Simulation summary

[r2SCAN+rVV10] a shorted capacitor of polar (Pca21) Hf0.5Zr0.5O2 (001) between O-ended RuO2(100) electrodes, 4 cation planes thick, ordered alloy, rutile RuO2 strained to fit the film, abrupt single-domain model, polarization counted from cubic fluorite, polarity named as it started, at the interface that the polarization points toward (remark: not checked against measurements; the film distorted out of its phase; the film reconstructed here): density of atomic contacts across the interface between film-side Zr and electrode-side O = 6.3 per nm², shortest Zr(film)–O(electrode) distance = 2.07 Å, average contact length d_avg from zirconium in the film to oxygen in the electrode = 2.31 Å, density of atomic contacts across the interface between film-side Hf and electrode-side Ru = 7.6 per nm², shortest Hf(film)–Ru(electrode) distance = 2.70 Å, average contact length d_avg from hafnium in the film to ruthenium in the electrode = 3.34 Å